DFT results

interstitial O near the interface of amorphous Al2O3 on amorphous InGaZn4O7 (5.4 Å into the amorphous Al2O3 from interface 2, bonded to 1 O at charge +2, bonded to 4 Al at charge -2) was studied in HISS (remark: one site in one model; the defect moves or rebonds away from this site; the same calculation in HSE06 missed its lab check), where its (+2/0) charge transition level above the VBM of amorphous InGaZn4O7 equals 1.28 eV. Within HSE06, V_O–H complex near the a-HfO2/a-InGaZn4O7 interface (1.0 angstroms inside the HfO2 (amorphous) from interface 1) (remark: one site in one model; one charge is only metastable; the passivant doesn't stay bonded at the defect; includes a wider rearrangement of the stack; its depth differs with its charge; this method missed its lab check) is found to have a (+3/+1) charge transition level above the VBM of amorphous InGaZn4O7 of 2.88 eV.